Simulation summary

[hybrid DFT (HSE06)] Sr₂TaNbN₂O₄ (space group I4): incompressibility = 127 GPa
[hybrid DFT (HSE06)] LaRhSn₅ (space group P4/mmm), indium atom occupying a tin lattice site (11-fold site), 1-in-20 replacement (remark: doubtful: the cells may differ in a second way, such as a distortion that only some of them made, so their differences needn't come from the stated change): N(E) within ~0.4 eV of EF = 0.359 states/eV per atom
[DFT (LDA)] 1T-tantalum(IV) telluride (space group P3̄m1), nanosheet, 4L: workfunction = 4.67 eV
[PET-OMat-S (machine-learned potential)] Si₈Ge₃C₃Sn₂ (space group Pm): ΔEf = 0.36 eV per atom
[DFT (r2SCAN)] In4AlP4Sb (space group Imm2), (010) surface, 8.4 Å film: surface energy σ = 0.65 J m⁻²
[DFT (r2SCAN)] Fe₄Pd₅ (space group I4/mmm), cobalt atom occupying an iron lattice site, 1-in-12 replacement: cell parameter a = 7.999 angstrom, unit-cell parameter c = 3.897 angstrom, mean distance between the dopant and its 12 nearest neighbours = 2.700 angstrom, relative change in volume per atom = -0.291 %
[hybrid DFT (HSE06)] Ca₃SeC₃(112̄0) (space group P6̄m2), 10.1 Å slab: computed minimum direct band gap = 1.207 eV
[rSCAN] SrY₂Sn₉ (space group P4/mmm), neutral tin vacancy (site 3 of 4), 24-atom simulation cell: N(E) within ~0.4 eV of EF = 0.477 states/eV per atom
[DFT-PBEsol] Ti₅VRh₆(001) (space group Immm), 12.1 Å slab: surface energy σ = 2.42 J m⁻²
[r2SCAN+rVV10] AuAl₇ (space group Fm3̄m), germanium atom occupying an aluminum lattice site (next to 12 Al), 1-in-56 replacement (remark: doubtful): N(E) within ~0.4 eV of EF = 0.330 states/eV per atom
[DFT-PBEsol] Sc2Cu2Si3 (space group P21/m), neutral Cu-on-Sc antisite (12-fold site), 28-atom cell: N(E) within ~0.4 eV of EF = 0.263 states/eV per atom
[vdW-DF-C09] BaMnGa₂Ge (space group P2/m), lead atom occupying a germanium lattice site, 1-in-6 replacement: N(E) within ~0.4 eV of EF = 0.435 states/eV per atom, spin polarization ratio near the Fermi energy = 3.08 %, total magnetization of the cell = 1.812 Bohr magnetons, largest on-site spin moment = 1.779 Bohr magnetons
[TM] PdAl (space group P213), Cr substituting for Al, 1 in 16: N(E) within ~0.4 eV of EF = 0.332 states/eV per atom, spin polarization ratio near the Fermi energy = 21.36 %, total magnetization of the cell = 2.613 Bohr magnetons, largest on-site spin moment = 3.164 Bohr magnetons
[hybrid DFT (HSE06)] Sr₂NiTaO₆ (space group I4/m), neutral tantalum on the strontium site, 40-atom simulation cell: N(E) within ~0.4 eV of EF = 0.099 states/eV per atom, spin polarization ratio near the Fermi energy = 97.50 %, total magnetization of the cell = 7 Bohr magnetons, largest on-site spin moment = 1.623 Bohr magnetons
[r2SCAN+SOC] Sr₃Ru₄Sn₄ (space group I4̄2m), neutral ruthenium vacancy, 33-atom simulation cell: N(E) within ~0.4 eV of EF = 0.626 states/eV per atom
[DFT (LDA)] In₃GaAl₃N₇ (space group R3m), carbon atom occupying a nitrogen lattice site (site 3 of 7), 1-in-21 replacement (remark: doubtful): total magnetization of the cell = 0.202 Bohr magnetons, largest on-site spin moment = 0.023 Bohr magnetons
[OFR2] TiTa₃Co₇Cu (space group P3m1): N(E) within ~0.4 eV of EF = 1.358 states/eV per atom, spin polarization ratio near the Fermi energy = -16.17 %, largest on-site spin moment = 1.028 Bohr magnetons
[PBEsol+D3] SnAs (space group R3m), sheet, 1 layer (remark: doubtful: it includes the strain energy of another functional's geometry): ΔEf = 0.09 eV per atom
[DFT-PBEsol] Nb2C (space group Pnma), (010) surface, 6.1 Å film: workfunction = 3.53 eV
[HLE17] La3Rh7Au2 (space group C2/m), neutral Rh vacancy (7-fold site), 36-atom cell: N(E) within ~0.4 eV of EF = 0.972 states/eV per atom
[DFT-PBEsol] NbCoP (space group Pnma): computed electronic band gap = 0.00 eV
[vdW-DF2] TaWReS₆ (space group Cm), nanosheet, 2L: energy of cleavage = 0.31 J m⁻²
[SevenNet-0 (machine-learned potential)] NiCuSn₂ (space group Pmma), neutral nickel vacancy, 32-atom supercell, elemental reference states: formation energy E_f = 0.48 eV
[hybrid DFT (HSE06)] MgIn9Ga2 (space group P4/mmm), Zn substituting for Ga, 1 in 4: N(E) within ~0.4 eV of EF = 0.372 states/eV per atom